First-principles data

At the DFT-PBEsol level, platinum diffusion along the (10-11)[1-210] symmetric tilt grain boundary in hexagonal close-packed ruthenium (remark: the same calculation in r2SCAN missed its lab check) shows a migration energy of the substitutional platinum–ruthenium vacancy complex along [1-210] of 2.13 eV and a migration energy of the substitutional platinum–ruthenium vacancy complex along [10-1-2] of 2.75 eV.